Calculated properties

With r2SCAN meta-GGA, we obtain for PdAlCrO$_{6}$ in #102 an elastic modulus c$_{11}$ of 304 GPa, an elastic modulus c$_{12}$ of 225 GPa, an elastic modulus c$_{13}$ of 156 GPa, an elastic modulus c$_{33}$ of 496 GPa, an elastic modulus c$_{44}$ of 133 GPa and an elastic modulus c$_{66}$ of 223 GPa.

Calculations on L10 MnIr in P4/mmm with r2SCAN meta-GGA yield an elastic modulus c$_{11}$ of 447 GPa, an elastic modulus c$_{12}$ of 63.5 GPa, an elastic modulus c$_{13}$ of 169 GPa, an elastic modulus c$_{33}$ of 333 GPa, an elastic modulus c$_{44}$ of 197 GPa and an elastic modulus c$_{66}$ of 127 GPa.

Calculations on La$_{2}$W$_{2}$Si$_{2}$C in #12 with r2SCAN meta-GGA yield an elastic modulus c$_{44}$ of 97.8 GPa, an elastic modulus c$_{55}$ of 56.1 GPa, an elastic modulus c$_{66}$ of 75.9 GPa, an elastic modulus c$_{15}$ of 10.2 GPa, an elastic modulus c$_{25}$ of -13.5 GPa and an elastic modulus c$_{35}$ of -24.1 GPa.

Calculations on K$_{2}$CeMnO$_{4}$ in #10 with r²SCAN+U yield an elastic modulus c$_{11}$ of 143 GPa, an elastic modulus c$_{12}$ of 71.0 GPa, an elastic modulus c$_{13}$ of 40.9 GPa, an elastic modulus c$_{22}$ of 161 GPa, an elastic modulus c$_{23}$ of 43.2 GPa and an elastic modulus c$_{33}$ of 147 GPa.

With r²SCAN+rVV10, we obtain for C$_{4}$H$_{4}$CdN$_{4}$O$_{6}$ in #14 an elastic modulus c$_{44}$ of 3.4 GPa, an elastic modulus c$_{55}$ of 14.7 GPa, an elastic modulus c$_{66}$ of 3.7 GPa, an elastic modulus c$_{15}$ of -4.2 GPa, an elastic modulus c$_{25}$ of 0.9 GPa and an elastic modulus c$_{35}$ of -10.3 GPa.

With r2SCAN meta-GGA, we obtain for WMoC2 in Pmm2 an elastic modulus c$_{11}$ of 945 GPa, an elastic modulus c$_{12}$ of 171 GPa, an elastic modulus c$_{13}$ of 170 GPa, an elastic modulus c$_{22}$ of 688 GPa, an elastic modulus c$_{23}$ of 234 GPa and an elastic modulus c$_{33}$ of 684 GPa.

Calculations on Sc3Ni2Ga9 in Immm with r2SCAN meta-GGA yield an elastic modulus c$_{11}$ of 197 GPa, an elastic modulus c$_{12}$ of 68.1 GPa, an elastic modulus c$_{13}$ of 53.2 GPa, an elastic modulus c$_{22}$ of 142 GPa, an elastic modulus c$_{23}$ of 54.2 GPa and an elastic modulus c$_{33}$ of 199 GPa.

Calculations on ZnAl$_{2}$SeS$_{3}$ in #1 with r2SCAN meta-GGA yield an elastic modulus c$_{44}$ of 43.6 GPa, an elastic modulus c$_{55}$ of 43.5 GPa, an elastic modulus c$_{66}$ of 42.2 GPa, an elastic modulus c$_{14}$ of 0.3 GPa, an elastic modulus c$_{15}$ of -2.9 GPa and an elastic modulus c$_{16}$ of 2.5 GPa.